Compound, Space group, System, Theory, Result
Cd1 S2 Se1 Zn2, "C222, No. 21", +1.5% biaxial strain in the (001) plane, DFT-HSE06, "computed smallest direct gap 1.782 eV; energy relative to the unstrained cell 3.145 meV/atom; mean in-plane stress, positive in tension 1.618 GPa"
Mg2ScPd3, P4/mmm, -, rev-vdW-DF2, density of states within about 0.2 eV of the Fermi level 0.462 states/eV per atom